First-principles data

crystal  space group  functional  result
Cs2K2ZnP2  R-3m  r²SCAN+rVV10  calculated Kane energy E$_{P}$ of the lowest direct interband transition 0.00 eV; calculated offset of the absorption edge above E$_{g}$ 0.82 eV
SbSBr  Pnma  r²SCAN+rVV10  calculated Kane energy E$_{P}$ of the lowest direct interband transition 0.27 eV